{"formula": "PtS₂/PtTe₂ van der Waals heterostructure", "xc": "HSE06 with r²SCAN's spin-orbit shift", "calculated lower sheet's gap [eV]": 0.646, "calculated upper sheet's gap [eV]": 2.62}
{"formula": "GeS/HfNBr van der Waals heterostructure", "xc": "HSE06 with r²SCAN's spin-orbit shift", "calculated lower sheet's gap [eV]": 2.97, "calculated upper sheet's gap [eV]": 2.38}
{"formula": "CH/PbFI van der Waals heterostructure", "xc": "HSE06 with r²SCAN's spin-orbit shift", "calculated lower sheet's gap [eV]": 2.77, "calculated upper sheet's gap [eV]": 4.32}
{"formula": "BiOI on ZrSe2", "xc": "HSE06 with r²SCAN's spin-orbit shift", "calculated lower sheet's gap [eV]": 1.08, "calculated upper sheet's gap [eV]": 2.01}
{"formula": "ZrS3 on WSeS", "xc": "HSE06 with r²SCAN's spin-orbit shift", "calculated lower sheet's gap [eV]": 1.90, "calculated upper sheet's gap [eV]": 2.01}
{"formula": "BiOCl/HfNCl van der Waals heterostructure", "xc": "HSE06 with r²SCAN's spin-orbit shift", "calculated lower sheet's gap [eV]": 3.37, "calculated upper sheet's gap [eV]": 3.51}
{"formula": "HfSe₃/HfS₂ van der Waals heterostructure", "xc": "HSE06 with r²SCAN's spin-orbit shift", "calculated lower sheet's gap [eV]": 2.01, "calculated upper sheet's gap [eV]": 1.05}
{"formula": "MoₓW₁₋ₓTe₂ (x = 0.5)/PtSe₂ van der Waals heterostructure", "xc": "HSE06 with r²SCAN's spin-orbit shift", "calculated lower sheet's gap [eV]": 1.74, "calculated upper sheet's gap [eV]": 1.29}
{"formula": "WSi₂N₄/ZrSSe van der Waals heterostructure", "xc": "HSE06 with r²SCAN's spin-orbit shift", "calculated lower sheet's gap [eV]": 1.38, "calculated upper sheet's gap [eV]": 2.73}
{"formula": "LaOBr/WS₂ van der Waals heterostructure", "xc": "HSE06 with r²SCAN's spin-orbit shift", "calculated lower sheet's gap [eV]": 2.04, "calculated upper sheet's gap [eV]": 5.54}
{"formula": "GeSe on WSe2", "xc": "HSE06 with r²SCAN's spin-orbit shift", "calculated lower sheet's gap [eV]": 1.72, "calculated upper sheet's gap [eV]": 1.82}
{"formula": "MoSTe/HfSeS van der Waals heterostructure", "xc": "HSE06 with r²SCAN's spin-orbit shift", "remark": "unreliable, as it has next to no gap", "calculated lower sheet's gap [eV]": 1.41, "calculated upper sheet's gap [eV]": 1.49}
{"formula": "MoTeSe on Mo0.25W0.75Se2", "xc": "HSE06 with r²SCAN's spin-orbit shift", "calculated lower sheet's gap [eV]": 1.74, "calculated upper sheet's gap [eV]": 1.59}
{"formula": "WTe2 on Mo0.25W0.75Se2", "xc": "HSE06 with r²SCAN's spin-orbit shift", "calculated lower sheet's gap [eV]": 1.74, "calculated upper sheet's gap [eV]": 1.14}
{"formula": "CaI₂/PtSe₂ van der Waals heterostructure", "xc": "HSE06 with r²SCAN's spin-orbit shift", "calculated lower sheet's gap [eV]": 1.74, "calculated upper sheet's gap [eV]": 4.65}
{"formula": "SrFI on SiH", "xc": "HSE06 with r²SCAN's spin-orbit shift", "calculated lower sheet's gap [eV]": 2.91, "calculated upper sheet's gap [eV]": 5.42}